Simulation summary

* Ba3Si2O7 (R-3c, rhombohedral): r2SCAN formation energy -3.17 eV/atom
* Rb5LaBi4Te10 (C2/m, monoclinic): r²SCAN+rVV10 formation energy -0.93 eV/atom